FeScF6 (R-3); r2SCAN+U; pressure coefficient dω/dp of the highest optical phonon -11.2 cm-1/GPa; Grueneisen coefficient of the highest-lying vibrational mode -0.21; lowest Grüneisen parameter among modes from 50 cm-1 upward -0.21; bulk modulus 12 GPa
Pb2O3 (Pnma); r2SCAN meta-GGA (remark: has imaginary modes); most negative vibrational frequency of the lattice -53 1/cm; upper limit of the phonon spectrum 571 1/cm
Na3InCl6 (P-31c); r2SCAN+rVV10; average on-site force constant of Na 36 N/m; average on-site force constant of In 173 N/m; average on-site force constant of Cl 63 N/m
Ba3GeO5 (R3m); r2SCAN meta-GGA; position of the strongest Raman peak 747 1/cm; percent of the area under the Raman spectrum due to the strongest band 13; scattering efficiency of the strongest Raman line 34 ×10⁻⁹ per cm per sr; Raman scattering efficiency integrated over the whole spectrum 270 ×10⁻⁹ per cm per sr; mean optical dielectric constant 3.40